Simulation summary

Formula; Space group; System; Method; Remark; Result
Ba2CaSeO6; Fm-3m; conduction-band electrons; HSE06 with spin–orbit coupling; -; "peak relaxation-time-normalized power factor at room temperature with S at least 100 μV K⁻¹ in absolute value 2.9 ×10¹⁰ W/(m K² s); peak relaxation-time-normalized power factor at 600 K with S at least 100 μV K⁻¹ in absolute value 7.8 ×10¹⁰ W/(m K² s); peak relaxation-time-normalized power factor at 900 K with S at least 100 μV K⁻¹ in absolute value 22 ×10¹⁰ W/(m K² s)"
Cu2SiSe2S; Cmc2_1; conduction-band electrons; HSE06 with spin–orbit coupling; -; "300 K Seebeck coefficient when doped to 1e+18 carriers per cubic centimeter -527 μV K⁻¹; 300 K Seebeck coefficient when doped to 1e+19 carriers per cubic centimeter -332 μV K⁻¹; 300 K Seebeck coefficient when doped to 1e+20 carriers per cubic centimeter -158 μV K⁻¹; 300 K Seebeck coefficient when doped to 1e+21 carriers per cubic centimeter -48 μV K⁻¹"
BaRhAsO6; P312; at 600 K; r²SCAN; -; "median speed of the phonons responsible for heat conduction along the easiest heat-flow direction 2.1 km/s; median heat-carrier lifetime in the most thermally conductive direction 4.0 ps"
BaMn(PO4)2; C2/m; at 600 K; r2SCAN+U; -; "median speed of the phonons responsible for heat conduction along the easiest heat-flow direction 2.1 km/s; median heat-carrier lifetime in the most thermally conductive direction 0.49 ps"
cesium lutetium sulfide (CsLuS2); P6_3/mmc; -; r2SCAN+rVV10; -; "average on-site force constant of Cs 43 N/m; average on-site force constant of Lu 134 N/m; average on-site force constant of S 102 N/m"
yttrium silver chromium oxide (YAgCr2O8); I-4; -; r2SCAN with spin–orbit coupling; "The undoped crystal's own electrons and holes change the coefficient by 10 μV/K or more up to 10¹⁸ per cm³ at 900 K, and the second set's often at heavier doping and lower temperature too. Those values hang on the gap, and on giving electrons and holes the same relaxation time. r2SCAN usually makes a gap too narrow. HSE06 gives these bands a gap of 2.37 eV; The holes are so heavy that they may hop rather than move in bands, which the calculation assumes"; Seebeck coefficient at zero doping and 900 K with 1/τ(E) ∝ DOS(E) -763 μV K⁻¹
raspite (lead(II) tungstate); P2_1/c; at 600 K; r²SCAN; -; "ω at 50% κph accumulation (100 nm grains) 42 1/cm; ω at 90% κph accumulation (100 nm grains) 596 1/cm"
ZrTeSe4; P2/m; -; r2SCAN+rVV10; -; "√⟨u²⟩ per Cartesian component for Zr at 0 K 0.044 Å; √⟨u²⟩ per Cartesian component for Te at 0 K 0.044 Å; √⟨u²⟩ per Cartesian component for Se at 0 K 0.044 Å"
ordered Mg0.5Zn0.5Se; Pna2_1; at 300 K; r2SCAN+rVV10; -; "lattice heat conductivity 11 W/(m K); isotope-pure lattice thermal conductivity (LTC) 12 W/(m K); lattice thermal conductivity at a crystallite size of 100 nm 5.1 W/(m K); phonon thermal diffusivity Dph 7.0 mm²/s; CV/V 1.59 MJ/(m³ K); heat-capacity-weighted anharmonic phonon linewidth as a percentage of frequency 0.89"
C12H6N4O2Zn; Pc; -; r2SCAN+rVV10 and r2SCAN; signs depend on the cell's orientation; "piezoelectric constant e31 0.01 C/m2; piezoelectric constant e32 -0.10 C/m2; piezoelectric constant e33 0.06 C/m2; piezoelectric constant e35 -0.05 C/m2"
tungsten mononitride (WN); Cm; -; r²SCAN; -; "(1/ρ)(dρ/dT) at room temperature 0.44 % per K; resistivity ρ at T = 77 K 3.1 μΩ·cm; ρ_wire (8 nm, 300 K, best of three axes) 40 μΩ·cm; electronic mean free path λ at room temperature weighted by contribution to the current 18 nm; transport relaxation time τtr (Drude model, 300 K) 34 fs; electronic thermal conductivity from the Wiedemann–Franz law at room temperature 28 W/(m K)"
Sc2MgIr4In; P4/mmm; -; PBEsol with spin–orbit coupling; -; "a-axis plasma energy 4.6 eV; Drude plasma energy ħω_p in the c direction 4.4 eV"
Hf3GaC; Cmcm; -; r²SCAN; -; "Hf a-axis RMS displacement at 298 K 0.059 Å; rms vibrational amplitude of Hf in the b direction at 298 K 0.061 Å; square root of the c-axis mean-square displacement (MSD) of Hf at 298 K 0.059 Å; Ga a-axis RMS displacement at 298 K 0.081 Å; rms vibrational amplitude of Ga in the b direction at 298 K 0.072 Å; square root of the c-axis mean-square displacement (MSD) of Ga at 298 K 0.067 Å"
intermetallic Ca3Ga5; Cmcm; -; r²SCAN; -; "superconducting transition temperature for μ* = 0.10 0.00 K; superconducting transition temperature for μ* = 0.16 0.00 K"
cesium gold germanide (Cs3AuGe4); Pmmn; -; HSE06 with spin–orbit coupling; -; "conductivity-to-relaxation-time ratio (undoped, a direction, 600 K) 4.5e-05 ×10¹⁸ per Ω m s; conductivity-to-relaxation-time ratio (undoped, a direction, 900 K) 0.0038 ×10¹⁸ per Ω m s; intrinsic b-axis conductivity normalised by the relaxation time τ at 600 K 1.7e-05 ×10¹⁸ per Ω m s; intrinsic b-axis conductivity normalised by the relaxation time τ at 900 K 0.0014 ×10¹⁸ per Ω m s; undoped electrical conductivity over relaxation time along the c axis at 600 K 0.00019 ×10¹⁸ per Ω m s; undoped electrical conductivity over relaxation time along the c axis at 900 K 0.018 ×10¹⁸ per Ω m s"
tetragonal scheelite BiVO4; I41/a; electrons; r2SCAN with spin–orbit coupling; -; "300 K Seebeck coefficient when doped to 1e+18 carriers per cubic centimeter -679 μV K⁻¹; 300 K Seebeck coefficient when doped to 1e+19 carriers per cubic centimeter -480 μV K⁻¹; 300 K Seebeck coefficient when doped to 1e+20 carriers per cubic centimeter -284 μV K⁻¹; 300 K Seebeck coefficient when doped to 1e+21 carriers per cubic centimeter -101 μV K⁻¹"